Calculated properties

Mn5BeB2 [I4/mcm, #140] by r2SCAN meta-GGA => site magnetic moment (max.) 2.44 Bohr magnetons, net magnetization 1.38 T, abs(P(E_F)) 14 %, energy gain of the FM state over the most stable alternative spin configuration 21 meV per magnetic atom
Ba3YWAs5 [P-1, #2] by PET-MAD, harmonic, on a structure that the potential relaxed and DFT didn't => wavenumber of the lowest-lying q = 0 optical phonon computed with an ML potential (negative for an unstable mode) 37 cm⁻¹, ML-potential frequency of the top Gamma-point phonon excluding the LO shift 288 cm⁻¹, MLIP-predicted frequency of the softest cell-doubling mode (negative for an unstable mode) 10 cm⁻¹, largest imaginary phonon frequency from a machine-learning potential (given as negative, 0 if none) 0 cm⁻¹, upper limit of the phonon spectrum predicted by an ML potential 293 cm⁻¹, MLIP-predicted mean phonon wavenumber 125 cm⁻¹
LiZn2ScS4 [P-3m1], temperature: 1200 by PET-MAD, by classical dynamics => mean α_L (300–1200 K) from uMLIP molecular dynamics 16.9 ppm/°C
YCu2O4 [C2/c, #15], transition: Néel by HSE06 fit to orders (remark: from a doubtful fit) => MFA antiferromagnetic ordering temperature T_N by total-energy mapping with the HSE06 hybrid functional 16 K, Curie-Weiss temperature from HSE06 energy mapping 4 K, magnon bandwidth from HSE06 energy mapping 13 meV, magnon speed from a fit to HSE06 energies of magnetic configurations 3.1 km s⁻¹
chromium germanium carbide MAX phase [P6_3/mmc, #194], (10-11)-oriented surface by r2SCAN meta-GGA => specific surface energy 1.71 J/m2
BaBeB4O8 [P2_1, #4] by r2SCAN meta-GGA => total magnetic moment per atom 0.00 Bohr magnetons per atom
Hf2MoO7 [P-1, #2] by r²SCAN+rVV10 => mass density 7.89 g cm⁻³, decomposition energy ΔE_d (compound minus competing phases) 82 meV/atom, crystal binding energy relative to isolated atoms 7.01 eV atom⁻¹
YFe2B2 [I4/mmm, #139], (001)-oriented surface by DFT (PBEsol) => electron work function 1.74 eV
MnTaNb2S6 [P6_322, #182] by r²SCAN+rVV10 => mass density 5.65 g cm⁻³, decomposition energy ΔE_d (compound minus competing phases) -1 meV/atom, crystal binding energy relative to isolated atoms 5.71 eV atom⁻¹, DOS at E_F 0.31 per eV per atom
Ga6Se [Pmna, #53] by PET-MAD, harmonic, on a structure that the potential relaxed and DFT didn't => wavenumber of the lowest-lying q = 0 optical phonon computed with an ML potential (negative for an unstable mode) 40 cm⁻¹, ML-potential frequency of the top Gamma-point phonon excluding the LO shift 308 cm⁻¹, MLIP-predicted frequency of the softest cell-doubling mode (negative for an unstable mode) 15 cm⁻¹, largest imaginary phonon frequency from a machine-learning potential (given as negative, 0 if none) 0 cm⁻¹, upper limit of the phonon spectrum predicted by an ML potential 313 cm⁻¹, MLIP-predicted mean phonon wavenumber 149 cm⁻¹
Ag2Hg3Se4 [P-43m, #215] by r²SCAN+rVV10 => volume 26.6 Å3/atom
YRu(BO3)2 [R-3] by r2SCAN meta-GGA => formation energy per atom -2.52 eV atom⁻¹
Ni2Pd3 [I4/mmm, #139], (001)-oriented surface by r2SCAN meta-GGA => specific surface energy 1.67 J/m2
SrCu2Ni2F12 [Pn-3, #201] by r²SCAN+U => total magnetic moment per atom 0.00 Bohr magnetons per atom
Mg5Cu2As4 [P-4m2] by r2SCAN meta-GGA => mass density 4.47 g cm⁻³, decomposition energy ΔE_d (compound minus competing phases) 77 meV/atom, crystal binding energy relative to isolated atoms 3.06 eV atom⁻¹, DOS at E_F 0.12 per eV per atom
BiSbOSeS [P4/nmm, #129], (113)-oriented surface by r²SCAN+rVV10 (remark: perhaps lowered by a distortion) => specific surface energy 0.28 J/m2
Ag5TiS4 [P-1] by r²SCAN+rVV10 (remark: the magnetic order is undecided) => total magnetic moment per atom 0.05 Bohr magnetons per atom
SrAg2Bi4 [P-3m1, #164] by r2SCAN meta-GGA => mass density 8.14 g cm⁻³, crystal binding energy relative to isolated atoms 2.56 eV atom⁻¹, DOS at E_F 0.08 per eV per atom
BaCu2O3 [I41/amd] by HSE06 hybrid DFT => computed energy gap 2.76 eV
Ga3Br5 [C2/m, #12] by r²SCAN+rVV10 => total magnetic moment per atom 0.00 Bohr magnetons per atom
Co7Pt [Fm-3m, #225], (331)-oriented surface by r2SCAN meta-GGA => specific surface energy 2.40 J/m2
Nb28V2Si5 [C2/m, #12], ISPIN = 1 by r2SCAN meta-GGA => mass density 7.86 g cm⁻³, crystal binding energy relative to isolated atoms 6.28 eV atom⁻¹, DOS at E_F 0.988 per eV per atom
molybdenum tetrafluoride [P2_1/c, #14] by r²SCAN+U+rVV10 (remark: the magnetic order is undecided) => total magnetic moment per atom 0.40 Bohr magnetons per atom
Sc2TiAl [Cmcm] by r2SCAN meta-GGA => mass density 3.39 g cm⁻³, decomposition energy ΔE_d (compound minus competing phases) 43 meV/atom, crystal binding energy relative to isolated atoms 4.34 eV atom⁻¹, DOS at E_F 0.71 per eV per atom
AgTiVO5 [P2_1/c, #14] by r2SCAN meta-GGA => computed energy gap 1.80 eV
SrCdHf2O6 [Cmcm] by derived from the RPA on the volume (on r²SCAN's orbitals) => density (RPA) 8.39 g cm⁻³
Mg3SiO4F2 [Pnma, #62] by r2SCAN meta-GGA => total magnetic moment per atom 0.00 Bohr magnetons per atom
SrTcO3 [C2/c, #15] by HSE06 hybrid DFT => computed direct band gap 2.94 eV
Cu4MoO5 [P2, #3], ISPIN = 1 by r2SCAN meta-GGA => mass density 5.47 g cm⁻³, crystal binding energy relative to isolated atoms 4.65 eV atom⁻¹
Cu6GeWS8 [F-43m] by r2SCAN meta-GGA => rigidity modulus 26 GPa, Young's modulus E 70 GPa
YAgTa2Te6 [P-1] by r²SCAN+rVV10 => site magnetic moment (max.) 0.22 Bohr magnetons, net magnetization 0.00 T, abs(P(E_F)) 2 %
Hf5Te12 [C2/m, #12], ISPIN = 1 by rev-vdW-DF2 => volume 30.6 Å3/atom